2H-WSe₂, Cl–vacancy defect pair (Cl_Se–V_Se), 2H polytype, at the measured lattice, charge -1, Cs symmetry, atom: the defect's Cl, with 3 W as neighbours | r²SCAN | Einstein frequency along the stiffest axis (all other atoms fixed) 282 cm^-1 | ν̃_E (intermediate-stiffness axis, all other atoms fixed) 275 cm^-1 | Einstein-oscillator wavenumber ν̃_E for one atom vibrating along its axis of smallest force constant in an otherwise rigid lattice 272 cm^-1